DFT results

Within HSE06, Ra₂ZnTeO₆ [No. 225] is found to have a ν_VRH of 0.358.
Within r2SCAN, MgNbAl4 [F-43m] is found to have a ν_VRH of 0.218, an isotropic aggregate VP of 7.526 km/s, a transverse acoustic velocity vT in polycrystalline form of 4.520 km/s and an elastic-constant Debye temperature TD of 583.5 K.
Within PBEsol, BaLaSc₂O₆ [No. 225] is found to have a ν_VRH of 0.291, an isotropic aggregate VP of 6.556 km/s, a transverse acoustic velocity vT in polycrystalline form of 3.559 km/s and an elastic-constant Debye temperature TD of 495.6 K.
Within PBEsol, TiMoPtAl [No. 47] is found to have a ν_VRH of 0.330, an isotropic aggregate VP of 5.436 km/s, a transverse acoustic velocity vT in polycrystalline form of 2.738 km/s and an elastic-constant Debye temperature TD of 372.8 K.
Within HSE06, ZrNbAl₄ [No. 216] is found to have a ν_VRH of 0.205, an isotropic aggregate VP of 7.421 km/s, a transverse acoustic velocity vT in polycrystalline form of 4.518 km/s and an elastic-constant Debye temperature TD of 583.1 K.
Within PBEsol, Nb₃Pd [No. 223] is found to have a ν_VRH of 0.333, an isotropic aggregate VP of 5.676 km/s, a transverse acoustic velocity vT in polycrystalline form of 2.839 km/s and an elastic-constant Debye temperature TD of 369.7 K.
RhCu₃ [No. 65] was studied in PBEsol, where its ν_VRH equals 0.341, its isotropic aggregate VP equals 5.343 km/s, its transverse acoustic velocity vT in polycrystalline form equals 2.625 km/s and its elastic-constant Debye temperature TD equals 383.1 K.
BaRaCaSeO₆ [No. 216] was studied in PBEsol+D3(BJ), where its ν_VRH equals 0.252, its isotropic aggregate VP equals 5.688 km/s, its transverse acoustic velocity vT in polycrystalline form equals 3.275 km/s and its elastic-constant Debye temperature TD equals 454.1 K.
W₆AlSi [No. 200] was studied in PBEsol, where its ν_VRH equals 0.270, its isotropic aggregate VP equals 5.496 km/s, its transverse acoustic velocity vT in polycrystalline form equals 3.084 km/s and its elastic-constant Debye temperature TD equals 414.9 K.
Within PBEsol, AlVO₄ [No. 216] is found to have a ν_VRH of 0.393, an isotropic aggregate VP of 8.287 km/s, a transverse acoustic velocity vT in polycrystalline form of 3.481 km/s and an elastic-constant Debye temperature TD of 423.5 K.
Sr₃InO [No. 221] was studied in BEEF-vdW, where its ν_VRH equals 0.317.
Within MACE-MPA-0 (machine-learned potential), Sr₃CaSO₃ [No. 221] is found to have a ν_VRH of 0.209, an isotropic aggregate VP of 5.715 km/s, a transverse acoustic velocity vT in polycrystalline form of 3.468 km/s and an elastic-constant Debye temperature TD of 421.6 K.
Within PBEsol, TiTaMoAl [No. 47] (remark: doubtful: it relaxed to a cell whose proportions differ from the given one's by over 8%) is found to have a ν_VRH of 0.343, an isotropic aggregate VP of 5.345 km/s, a transverse acoustic velocity vT in polycrystalline form of 2.611 km/s and an elastic-constant Debye temperature TD of 347.1 K.
CrAl₄ [No. 229] was studied in vdW-DF3-opt1, where its ν_VRH equals 0.200, its isotropic aggregate VP equals 7.881 km/s, its transverse acoustic velocity vT in polycrystalline form equals 4.827 km/s and its elastic-constant Debye temperature TD equals 605.0 K.
FeCo3B2 [Fmm2] was studied in PBEsol, where its ν_VRH equals 0.323, its isotropic aggregate VP equals 7.117 km/s, its transverse acoustic velocity vT in polycrystalline form equals 3.640 km/s and its elastic-constant Debye temperature TD equals 595.3 K.
Zr₆AgIn [No. 200] was studied in PBEsol, where its ν_VRH equals 0.284, its isotropic aggregate VP equals 4.919 km/s, its transverse acoustic velocity vT in polycrystalline form equals 2.702 km/s and its elastic-constant Debye temperature TD equals 324.9 K.
Gd₃C [No. 71] was studied in PBEsol, where its ν_VRH equals 0.257, its isotropic aggregate VP equals 3.322 km/s, its transverse acoustic velocity vT in polycrystalline form equals 1.900 km/s and its elastic-constant Debye temperature TD equals 214.6 K.
TaNb₂ [No. 227] was studied in PET-OMAD-S (machine-learned potential), where its ν_VRH equals 0.402, its isotropic aggregate VP equals 4.398 km/s, its transverse acoustic velocity vT in polycrystalline form equals 1.783 km/s and its elastic-constant Debye temperature TD equals 228.9 K.
Within PBEsol, MnPt2 [Immm] (remark: not the ground state) is found to have a ν_VRH of 0.342, an isotropic aggregate VP of 4.251 km/s, a transverse acoustic velocity vT in polycrystalline form of 2.085 km/s and an elastic-constant Debye temperature TD of 287.2 K.
Within PBEsol, ZnSiO₃ [No. 221] is found to have a ν_VRH of 0.300, an isotropic aggregate VP of 8.652 km/s, a transverse acoustic velocity vT in polycrystalline form of 4.625 km/s and an elastic-constant Debye temperature TD of 750.2 K.
Within HSE06, MgScCu4 [F-43m] is found to have a ν_VRH of 0.266, an isotropic aggregate VP of 5.277 km/s, a transverse acoustic velocity vT in polycrystalline form of 2.979 km/s and an elastic-constant Debye temperature TD of 401.4 K.
Within r2SCAN, Nb3Au [Pm-3n] is found to have a ν_VRH of 0.347, an isotropic aggregate VP of 5.033 km/s, a transverse acoustic velocity vT in polycrystalline form of 2.435 km/s and an elastic-constant Debye temperature TD of 312.6 K. Experimentally, it has a Debye temperature of 280 K (A15, calorimetric).
TiMoSi₂ [No. 25] was studied in PBEsol, where its ν_VRH equals 0.300, its isotropic aggregate VP equals 6.999 km/s, its transverse acoustic velocity vT in polycrystalline form equals 3.740 km/s and its elastic-constant Debye temperature TD equals 512.7 K.
Pd₂CoNi [No. 12] was studied in PBEsol, where its ν_VRH equals 0.307, its isotropic aggregate VP equals 5.597 km/s, its transverse acoustic velocity vT in polycrystalline form equals 2.955 km/s and its elastic-constant Debye temperature TD equals 421.1 K.
Rb₃VO₄ [No. 215] was studied in PBEsol, where its ν_VRH equals 0.397, its isotropic aggregate VP equals 3.598 km/s, its transverse acoustic velocity vT in polycrystalline form equals 1.490 km/s and its elastic-constant Debye temperature TD equals 178.6 K.
Pd₇Al [No. 225] was studied in PBEsol, where its ν_VRH equals 0.359, its isotropic aggregate VP equals 5.034 km/s, its transverse acoustic velocity vT in polycrystalline form equals 2.362 km/s and its elastic-constant Debye temperature TD equals 325.3 K.
TaIr₇ [No. 225] was studied in HSEsol, where its ν_VRH equals 0.227, its isotropic aggregate VP equals 5.783 km/s, its transverse acoustic velocity vT in polycrystalline form equals 3.435 km/s and its elastic-constant Debye temperature TD equals 469.0 K.
Within PBEsol, Hf3TaN [Pm-3m] is found to have a ν_VRH of 0.259, an isotropic aggregate VP of 4.745 km/s, a transverse acoustic velocity vT in polycrystalline form of 2.705 km/s and an elastic-constant Debye temperature TD of 347.5 K.
Ba2SnNbO6 [Fm-3m] was studied in PBEsol, where its ν_VRH equals 0.298, its isotropic aggregate VP equals 5.844 km/s, its transverse acoustic velocity vT in polycrystalline form equals 3.134 km/s and its elastic-constant Debye temperature TD equals 424.9 K.
Within MACE-MPA-0 (machine-learned potential), MgIn₅O₈ [No. 216] is found to have a ν_VRH of 0.310, an isotropic aggregate VP of 5.206 km/s, a transverse acoustic velocity vT in polycrystalline form of 2.734 km/s and an elastic-constant Debye temperature TD of 379.0 K.
Cs2SiCl6 [Fm-3m] was studied in PBEsol, where its ν_VRH equals 0.277, its isotropic aggregate VP equals 2.489 km/s, its transverse acoustic velocity vT in polycrystalline form equals 1.383 km/s and its elastic-constant Debye temperature TD equals 149.2 K.
MgScZr₂ [No. 25] was studied in PBEsol, where its ν_VRH equals 0.282, its isotropic aggregate VP equals 4.876 km/s, its transverse acoustic velocity vT in polycrystalline form equals 2.688 km/s and its elastic-constant Debye temperature TD equals 316.3 K.